1. hydrogen interstitial defect in a-In-Ga-O, In/Ga = 1/1, 180-atom sample no. 7: r²SCAN + transition-state theory (remark: a learned potential made the glass; not checked against measurements) ratio of the proton's diffusivity to the deuteron's (at 100 °C) 1.7, ratio of the proton's diffusivity to the deuteron's (at 200 °C) 1.7